| compound | space group | functional | result |
|---|---|---|---|
| monoclinic Au11BaSi | C2/m | r2SCAN | interband ε2 (3 eV) 8.8; interband ε2 (5 eV) 5.2 |
| monoclinic As2Pd8Sn | C2/m | r2SCAN | interband ε2 (0.5 eV) 58; interband ε2 (0.75 eV) 42; interband ε2 (1 eV) 34; interband ε2 (1.25 eV) 27; interband ε2 (1.5 eV) 24; interband ε2 (2 eV) 18 |
| monoclinic CuSi2Zr2 | C2/m | r2SCAN | interband ε2 (0.5 eV) 37; interband ε2 (0.75 eV) 25; interband ε2 (1 eV) 24; interband ε2 (1.25 eV) 27; interband ε2 (1.5 eV) 25; interband ε2 (2 eV) 19 |
| monoclinic SbSe3Te2Y6 | C2/m | r2SCAN+rVV10 | interband ε2 (0.5 eV) 45; interband ε2 (0.75 eV) 25; interband ε2 (1 eV) 12; interband ε2 (1.25 eV) 22; interband ε2 (1.5 eV) 9.4; interband ε2 (2 eV) 4.8 |